Mg2ScWO6 (P1, triclinic) by r2SCAN+U -> elastic constant (C24) -0.4 GPa, elastic constant (C25) 0.0 GPa, elastic constant (C26) -3.7 GPa, elastic constant (C34) 1.8 GPa, elastic constant (C35) -0.4 GPa, elastic constant (C36) -2.3 GPa
BiZn2ScO6 (R3, rhombohedral) by r2SCAN -> elastic constant (C11) 283 GPa, elastic constant (C12) 139 GPa, elastic constant (C13) 110 GPa, elastic constant (C33) 232 GPa, elastic constant (C44) 64.3 GPa, elastic constant (C14) -1.0 GPa
MgZnGaAl2 (I4mm, tetragonal) by r2SCAN -> elastic constant (C11) 140 GPa, elastic constant (C12) 45.4 GPa, elastic constant (C13) 22.4 GPa, elastic constant (C33) 193 GPa, elastic constant (C44) 40.9 GPa, elastic constant (C66) 20.6 GPa
V3Cr2Ru (P4/mmm) by r2SCAN -> elastic constant (C11) 353 GPa, elastic constant (C12) 78.4 GPa, elastic constant (C13) 77.2 GPa, elastic constant (C33) 375 GPa, elastic constant (C44) 70.4 GPa, elastic constant (C66) 79.5 GPa
Ti6CO2 (P-31m, trigonal) by r2SCAN -> elastic constant (C11) 325 GPa, elastic constant (C12) 142 GPa, elastic constant (C13) 122 GPa, elastic constant (C33) 343 GPa, elastic constant (C44) 57.6 GPa, elastic constant (C15) -3.7 GPa
InSbS3 (Pnma, orthorhombic) by r2SCAN+rVV10 -> elastic constant (C11) 53.0 GPa, elastic constant (C12) 32.4 GPa, elastic constant (C13) 23.5 GPa, elastic constant (C22) 94.2 GPa, elastic constant (C23) 19.4 GPa, elastic constant (C33) 42.0 GPa
RbLi7Si2O8 (C2/m, monoclinic) by r2SCAN -> elastic constant (C11) 128 GPa, elastic constant (C12) 43.3 GPa, elastic constant (C13) 28.0 GPa, elastic constant (C22) 134 GPa, elastic constant (C23) 46.9 GPa, elastic constant (C33) 129 GPa
Y6CS2 (C2/m, monoclinic) by r2SCAN+rVV10 -> elastic constant (C46) 12.9 GPa
Mn3CoSi (P213, cubic) by r2SCAN -> elastic constant (C11) 241 GPa, elastic constant (C12) 75.5 GPa, elastic constant (C44) 90.5 GPa
C18H20N2Se2 (P-1) by r2SCAN+rVV10 -> elastic constant (C24) -0.4 GPa, elastic constant (C25) -1.1 GPa, elastic constant (C26) -4.0 GPa, elastic constant (C34) 3.0 GPa, elastic constant (C35) -4.5 GPa, elastic constant (C36) -0.4 GPa
LaMg11Pt (C2/m) by r2SCAN -> elastic constant (C46) -1.1 GPa
PrFeGe3 (I4mm, tetragonal) by r2SCAN -> elastic constant (C11) 164 GPa, elastic constant (C12) 37.3 GPa, elastic constant (C13) 56.2 GPa, elastic constant (C33) 155 GPa, elastic constant (C44) 43.0 GPa, elastic constant (C66) 58.6 GPa
PuPO4 (P21/c, monoclinic) by r2SCAN -> elastic constant (C46) -10.4 GPa
Sr2SiO3Cl2 (I4/m, tetragonal) by r2SCAN -> elastic constant (C16) -5.1 GPa
MnFe(BO3)2 (P-1, triclinic) by r2SCAN+U -> elastic constant (C44) 79.6 GPa, elastic constant (C55) 75.0 GPa, elastic constant (C66) 115 GPa, elastic constant (C14) -34.2 GPa, elastic constant (C15) -13.5 GPa, elastic constant (C16) 27.0 GPa
Sb2Si3O9 (P63/m, hexagonal) by r2SCAN+rVV10 -> elastic constant (C11) 136 GPa, elastic constant (C12) 7.3 GPa, elastic constant (C13) 26.8 GPa, elastic constant (C33) 72.4 GPa, elastic constant (C44) 35.0 GPa